Zn on Hf's site near the interface of amorphous HfO2 on amorphous InGa3Zn2O8, 2.5 Å into the amorphous HfO2 from interface 2, at a site bonded to 6 O by HISS (remark: one site in one model; shallow levels aren't counted; includes a wider rearrangement of the stack) => stable charge with the Fermi level at the VBM of amorphous InGa3Zn2O8 3 e, stable charge with the Fermi level at the CBM of amorphous InGa3Zn2O8 -2 e